Computed values

Within transition-state theory with Eckart tunneling on r²SCAN-D4//ωB97X-D3(BJ), the vapor-phase conversion of IrCl(CO)₃ and CH₃ into Ir(CO)₃ and CH₃Cl by an abstraction mechanism (remark: not checked against measurements; strong spin-orbit coupling is left out) is found to have a common logarithm of the high-pressure limiting rate coefficient in cm³ molecule⁻¹ s⁻¹ at 100 °C of -20.0, a common logarithm of the high-pressure limiting rate coefficient in cm³ molecule⁻¹ s⁻¹ at 200 °C of -18.4, a common logarithm of the high-pressure limiting rate coefficient in cm³ molecule⁻¹ s⁻¹ at 300 °C of -17.3 and a common logarithm of the high-pressure limiting rate coefficient in cm³ molecule⁻¹ s⁻¹ at 400 °C of -16.5.
Within transition-state theory with Eckart tunneling on r²SCAN-D4//ωB97X-D3(BJ), the gas-phase protolysis WH2Cp2 + CH3SH → WH(CH3S)Cp2 + H2 (remark: the same calculation in ωB97M-V missed its lab check on rates) is found to have a common logarithm of the high-pressure limiting rate coefficient in cm³ molecule⁻¹ s⁻¹ at 100 °C of -40.9, a common logarithm of the high-pressure limiting rate coefficient in cm³ molecule⁻¹ s⁻¹ at 200 °C of -35.2, a common logarithm of the high-pressure limiting rate coefficient in cm³ molecule⁻¹ s⁻¹ at 300 °C of -31.5 and a common logarithm of the high-pressure limiting rate coefficient in cm³ molecule⁻¹ s⁻¹ at 400 °C of -28.8.
Within transition-state theory with Eckart tunneling on PW6B95-D3(BJ)//ωB97X-D3(BJ), the oxidative addition of H₂S to Ir(acac)(CO)₂ to form IrH(acac)(SH)(CO)₂ in the gas phase (acac: acetylacetonate) (remark: the same calculation in ωB97M-V missed its lab check on rates; may be far slower at low pressure) is found to have a common logarithm of the high-pressure limiting rate coefficient in cm³ molecule⁻¹ s⁻¹ at 100 °C of -25.7, a common logarithm of the high-pressure limiting rate coefficient in cm³ molecule⁻¹ s⁻¹ at 200 °C of -23.1, a common logarithm of the high-pressure limiting rate coefficient in cm³ molecule⁻¹ s⁻¹ at 300 °C of -21.3 and a common logarithm of the high-pressure limiting rate coefficient in cm³ molecule⁻¹ s⁻¹ at 400 °C of -20.0.
Within transition-state theory with Eckart tunneling on PBE0-D3(BJ)//ωB97X-D3(BJ), gas-phase abstraction from Ga(C₂H₅)₃ by atomic chlorine to form Ga(CH₃CH)(C₂H₅)₂ and HCl (remark: in ωB97M-V at 300 °C it's limited by collisions, so only an upper bound; overstated, as the saddle lies below the reactants; the pair may be trapped as a complex) is found to have a common logarithm of the high-pressure limiting rate coefficient in cm³ molecule⁻¹ s⁻¹ at 100 °C of -9.4, a common logarithm of the high-pressure limiting rate coefficient in cm³ molecule⁻¹ s⁻¹ at 200 °C of -9.3, a common logarithm of the high-pressure limiting rate coefficient in cm³ molecule⁻¹ s⁻¹ at 300 °C of -9.3 and a common logarithm of the high-pressure limiting rate coefficient in cm³ molecule⁻¹ s⁻¹ at 400 °C of -9.3.
the gas-phase abstraction Ti(N(CH3)2)2Cl2 + H → Ti(N(CH3)2)2Cl + HCl was studied in transition-state theory with Eckart tunneling on PW6B95-D3(BJ)//ωB97X-D3(BJ) (remark: not checked against measurements; a lower saddle may exist), where its common logarithm of the high-pressure limiting rate coefficient in cm³ molecule⁻¹ s⁻¹ at 100 °C equals -15.2, its common logarithm of the high-pressure limiting rate coefficient in cm³ molecule⁻¹ s⁻¹ at 200 °C equals -14.5, its common logarithm of the high-pressure limiting rate coefficient in cm³ molecule⁻¹ s⁻¹ at 300 °C equals -13.9 and its common logarithm of the high-pressure limiting rate coefficient in cm³ molecule⁻¹ s⁻¹ at 400 °C equals -13.4.
the gas-phase ligand exchange Mo(CH2CHCH2)Cp(CO)2 + SiH3N(CH3)2 → Mo(N(CH3)2)Cp(CO)2 + SiH3CH2CHCH2 was studied in transition-state theory with Eckart tunneling on PBE0-D3(BJ)//ωB97X-D3(BJ) (remark: not checked against measurements; a lower saddle may exist), where its common logarithm of the high-pressure limiting rate coefficient in cm³ molecule⁻¹ s⁻¹ at 100 °C equals -44.3, its common logarithm of the high-pressure limiting rate coefficient in cm³ molecule⁻¹ s⁻¹ at 200 °C equals -38.5, its common logarithm of the high-pressure limiting rate coefficient in cm³ molecule⁻¹ s⁻¹ at 300 °C equals -34.7 and its common logarithm of the high-pressure limiting rate coefficient in cm³ molecule⁻¹ s⁻¹ at 400 °C equals -32.0.
Within transition-state theory with Eckart tunneling on ωB97M-V//ωB97X-D3(BJ), the gas-phase conversion of ZrF₃I to ZrF₂I₂ via protonolysis by HI with release of HF (remark: this method missed its lab check on rates) is found to have a common logarithm of the high-pressure limiting rate coefficient in cm³ molecule⁻¹ s⁻¹ at 100 °C of -18.9, a common logarithm of the high-pressure limiting rate coefficient in cm³ molecule⁻¹ s⁻¹ at 200 °C of -17.7, a common logarithm of the high-pressure limiting rate coefficient in cm³ molecule⁻¹ s⁻¹ at 300 °C of -16.9 and a common logarithm of the high-pressure limiting rate coefficient in cm³ molecule⁻¹ s⁻¹ at 400 °C of -16.3.
the gas-phase abstraction Al(CH3)3 + CF3 → Al(CH2)(CH3)2 + CHF3 was studied in transition-state theory with Eckart tunneling on PW6B95-D3(BJ)//ωB97X-D3(BJ), where its common logarithm of the high-pressure limiting rate coefficient in cm³ molecule⁻¹ s⁻¹ at 100 °C equals -17.5, its common logarithm of the high-pressure limiting rate coefficient in cm³ molecule⁻¹ s⁻¹ at 200 °C equals -16.9, its common logarithm of the high-pressure limiting rate coefficient in cm³ molecule⁻¹ s⁻¹ at 300 °C equals -16.5 and its common logarithm of the high-pressure limiting rate coefficient in cm³ molecule⁻¹ s⁻¹ at 400 °C equals -16.1.
Within transition-state theory with Eckart tunneling on PW6B95-D3(BJ)//ωB97X-D3(BJ), the gas-phase abstraction MoH2(EtCp)2 + CH3 → MoH(EtCp)2 + CH4 (remark: not checked against measurements) is found to have a common logarithm of the high-pressure limiting rate coefficient in cm³ molecule⁻¹ s⁻¹ at 100 °C of -13.2, a common logarithm of the high-pressure limiting rate coefficient in cm³ molecule⁻¹ s⁻¹ at 200 °C of -13.1, a common logarithm of the high-pressure limiting rate coefficient in cm³ molecule⁻¹ s⁻¹ at 300 °C of -13.1 and a common logarithm of the high-pressure limiting rate coefficient in cm³ molecule⁻¹ s⁻¹ at 400 °C of -13.0.
the gas-phase protolysis Sc(acac)3 + HCl → Sc(acac)2Cl + Hacac (Hacac: acetylacetone (enol), acac: acetylacetonate) was studied in transition-state theory with Eckart tunneling on PW6B95-D3(BJ)//ωB97X-D3(BJ) (remark: the same calculation in ωB97M-V missed its lab check on rates), where its common logarithm of the high-pressure limiting rate coefficient in cm³ molecule⁻¹ s⁻¹ at 100 °C equals -15.1, its common logarithm of the high-pressure limiting rate coefficient in cm³ molecule⁻¹ s⁻¹ at 200 °C equals -14.9, its common logarithm of the high-pressure limiting rate coefficient in cm³ molecule⁻¹ s⁻¹ at 300 °C equals -14.8 and its common logarithm of the high-pressure limiting rate coefficient in cm³ molecule⁻¹ s⁻¹ at 400 °C equals -14.6.
the vapor-phase ligand metathesis of SiHCl₃ with SnCl₄ giving SiCl₄ and SnHCl₃ was studied in transition-state theory with Eckart tunneling on CCSD(T)//ωB97X-D3(BJ) (remark: not checked against measurements; its basis overbinds saddles with such heavy atoms, so the barrier is probably too low), where its common logarithm of the high-pressure limiting rate coefficient in cm³ molecule⁻¹ s⁻¹ at 100 °C equals -36.5, its common logarithm of the high-pressure limiting rate coefficient in cm³ molecule⁻¹ s⁻¹ at 200 °C equals -32.0, its common logarithm of the high-pressure limiting rate coefficient in cm³ molecule⁻¹ s⁻¹ at 300 °C equals -29.0 and its common logarithm of the high-pressure limiting rate coefficient in cm³ molecule⁻¹ s⁻¹ at 400 °C equals -26.9.
Within transition-state theory with Eckart tunneling on ωB97M-V//ωB97X-D3(BJ), the gas-phase conversion of MoH₃Cl to MoH₄ via protonolysis by H₂ with release of HCl (remark: this method missed its lab check on rates) is found to have a common logarithm of the high-pressure limiting rate coefficient in cm³ molecule⁻¹ s⁻¹ at 100 °C of -29.9, a common logarithm of the high-pressure limiting rate coefficient in cm³ molecule⁻¹ s⁻¹ at 200 °C of -25.7, a common logarithm of the high-pressure limiting rate coefficient in cm³ molecule⁻¹ s⁻¹ at 300 °C of -22.9 and a common logarithm of the high-pressure limiting rate coefficient in cm³ molecule⁻¹ s⁻¹ at 400 °C of -21.0.